Calculated properties

| compound | symmetry | functional | reflectance at 450 nm [%] | reflectance at 550 nm [%] | reflectance at 633 nm [%] | reflectance at 650 nm [%] |
|---|---|---|---|---|---|---|
| tetragonal YbGa6 | P4/nbm, no. 125 | r²SCAN | 63 | 64 | 62 | 61 |
| tetragonal Ca2Ge2Sb | P4/mbm, no. 127 | r2SCAN+rVV10 | 49 | 57 | 53 | 52 |
| monoclinic La2In5Bi5 | C2/m, no. 12 | r2SCAN+rVV10 | 64 | 65 | 66 | 66 |
| orthorhombic CaIrAs | Cmcm, no. 63 | r²SCAN | 48 | 53 | 56 | 55 |
| rhombohedral Ti3TaSe8 | R-3m, no. 166 | r2SCAN+rVV10 | 24 | 29 | 45 | 46 |
| SmPdGa | Pnma | r²SCAN | 42 | 51 | 58 | 59 |
| tetragonal SrMgCuGe2 | I-4m2, no. 119 | r²SCAN | 47 | 45 | 42 | 42 |
| tetragonal V2IrPd | P4/mmm, no. 123 | r²SCAN | 58 | 61 | 66 | 66 |
| orthorhombic La3Ag5Zn6 | Immm, no. 71 | r²SCAN | 60 | 65 | 68 | 67 |
| cubic LaV2Al20 | Fd-3m, no. 227 | r²SCAN | 62 | 67 | 69 | 71 |
| orthorhombic Ba2AuTe3 | Cmcm, no. 63 | r2SCAN+rVV10 | 30 | 21 | 18 | 16 |
| hexagonal Ca2PtSi3 | P6/mmm, no. 191 | r²SCAN | 42 | 39 | 35 | 35 |